DFT results

r2SCAN meta-GGA predicts that MnNi3Ge2 (P63/mmc) has a Re(ε) at 633 nm of -5.3 and an imaginary permittivity ε″ at 633 nm of 18.

r2SCAN meta-GGA predicts that Pu2Ti2O5S2 (I4/mmm) has a Re(ε) at 633 nm of 5.5 and an imaginary permittivity ε″ at 633 nm of 1.8.

r2SCAN meta-GGA predicts that Pd2BiSb (P-6m2) has a Re(ε) at 633 nm of -15 and an imaginary permittivity ε″ at 633 nm of 14.

r2SCAN meta-GGA predicts that Sr3Ag7Zn2 (R-3m) has a Re(ε) at 633 nm of -14 and an imaginary permittivity ε″ at 633 nm of 8.9.

r2SCAN meta-GGA gives Ta5NbW4 (P4/mmm) a Re(ε) at 633 nm of -3.0 and an imaginary permittivity ε″ at 633 nm of 16.

r2SCAN meta-GGA gives Sc5Au4In (P4/mmm) a Re(ε) at 633 nm of -1.0 and an imaginary permittivity ε″ at 633 nm of 9.7.

r2SCAN meta-GGA gives ScMgPt2 (Cmmm) a Re(ε) at 633 nm of -11 and an imaginary permittivity ε″ at 633 nm of 12.

r2SCAN meta-GGA gives Sr2MgNi3As4 (P-4m2) a Re(ε) at 633 nm of 0.54 and an imaginary permittivity ε″ at 633 nm of 4.4.

r2SCAN meta-GGA gives ScNbZn4 (F-43m) a Re(ε) at 633 nm of 4.4 and an imaginary permittivity ε″ at 633 nm of 19.

r2SCAN meta-GGA predicts that Ni6PtSb (P-6m2) has a Re(ε) at 633 nm of -9.8 and an imaginary permittivity ε″ at 633 nm of 22.

r2SCAN meta-GGA gives TiVAl6 (P4/mmm) a Re(ε) at 633 nm of 3.7 and an imaginary permittivity ε″ at 633 nm of 21.

r2SCAN meta-GGA gives Pd8Ga (I4/mmm) a Re(ε) at 633 nm of -11 and an imaginary permittivity ε″ at 633 nm of 18.

r2SCAN meta-GGA gives Sc4AuC2Sb (P-6m2) a Re(ε) at 633 nm of 8.4 and an imaginary permittivity ε″ at 633 nm of 15.

r2SCAN meta-GGA predicts that CaCu6As4 (I4/mmm) has a Re(ε) at 633 nm of -0.27 and an imaginary permittivity ε″ at 633 nm of 10.

r2SCAN meta-GGA predicts that Ba4PdCu3 (Pmm2) has a Re(ε) at 633 nm of -3.9 and an imaginary permittivity ε″ at 633 nm of 11.

r2SCAN+U predicts that cubic spinel CuRh2O4 has a Re(ε) at 633 nm of 8.0 and an imaginary permittivity ε″ at 633 nm of 3.9.